According to RPBE, S substituting for Si at the coincidence interface of tetragonal WSi2(110) with Ti-terminated TiN(111) (one solute atom per 0.71 nm², matched at 4:9 surface cells, rotated by 0.2°, TiN strained by 1.2% and 0.4%) (remark: the same calculation in r2SCAN missed its lab check; an idealized interface, with no sites tried inside the TiN; the conductor would break within itself first) has a Δ(2γ_int) per solute atom in the Rice-Wang model, solute on the TiN fracture surface (negative = embrittling) of -2.93 eV. According to RPBE, silver at the coincidence-lattice interface between Cu(111) and the C-terminated (-1-1-1) face of cubic 3C-SiC (1 solute per 0.72 nm², 13:9 surface unit cell match, twist angle 13.9°, SiC strain -1.4% and -1.4%) (remark: the same calculation in r2SCAN missed its lab check; an idealized interface, with no sites tried inside the SiC; includes a transfer of charge that parted faces wouldn't have) has a Δ(2γ_int) per solute atom in the Rice-Wang model, solute on the SiC fracture surface (negative = embrittling) of -0.27 eV. At the PBEsol level, P substituting for Si at the (011) twin boundary in C54 TiSi2 (one solute atom per 1.13 nm², with a the shortest axis and c the longest) (remark: not checked against measurements; the fracture surfaces are metastable) shows a Rice-Wang ΔW$_{sep}$ per solute, most favorable free-surface site on either side of the fracture (< 0 embrittling) of -0.43 eV. According to PBEsol, ruthenium at the coincidence-lattice interface of iridium (111) with the oxygen-terminated (0001) face of α-quartz SiO$_2$ (1 solute per 0.83 nm², 13:4 surface unit cell match, twist angle 13.9°, SiO$_2$ strain -0.4% and -0.4%) (remark: the same calculation in r2SCAN missed its lab check; an idealized interface, with no sites tried inside the SiO2; the partner has distorted; the fracture surfaces are metastable; the bare oxygen-rich face may have a lower form) has an effect of solute on work of separation, per solute atom, Rice-Wang (positive = cohesion-enhancing, negative = embrittling), Ir-side fracture surface carrying the solute of 0.26 eV. According to PBEsol, Mn-doped Σ9 (221)[1-10] symmetric tilt grain boundary of fcc Cu (solute concentration at the boundary of 1 atom/0.77 nm²) (remark: only its sign in r2SCAN was checked against measurements) has a Rice-Wang ΔW$_{sep}$ per solute, most favorable free-surface site on either side of the fracture (< 0 embrittling) of 0.08 eV. At the RPBE level, F located at the Σ5 (001) twist grain boundary of fcc Rh (solute concentration at the boundary of 1 atom/0.72 nm²) (remark: only its sign in r2SCAN was checked against measurements) shows a Rice-Wang ΔW$_{sep}$ per solute, most favorable free-surface site on either side of the fracture (< 0 embrittling) of -2.61 eV. At the r²SCAN level, interstitial H at the coincidence interface of Pnma NiSi(010) with Ta-terminated WC-type TaN(0001) (1 solute per 1.42 nm², 5:19 surface unit cell match, twist angle 7.4°, TaN strain 3.5% and -3%) (remark: this method missed its lab check; an idealized interface, with no sites tried inside the TaN; the host has moments that may be an artifact; the conductor would break within itself first) shows a Δ(2γ_int) per solute atom in the Rice-Wang model, solute on the NiSi fracture surface (negative = embrittling) of -0.21 eV and an areal change in work of separation caused by the solute (negative if embrittling), solute on the NiSi fracture surface of -0.02 J/m^2. At the RPBE+D4 level, P substituting for Al at the coincidence interface of Al-terminated θ-CuAl2(001) with two sheets of graphene (solute coverage of one atom per 1.08 nm², surface unit cells matched 3:20, relative rotation 15°, 3.5% and -0.4% strain on graphene) (remark: the same calculation in r2SCAN missed its lab check; an idealized interface, with no sites tried inside the graphene) shows a Δ(2γ_int) per solute atom in the Rice-Wang model, solute on the CuAl$_2$ fracture surface (negative = embrittling) of 0.00 eV.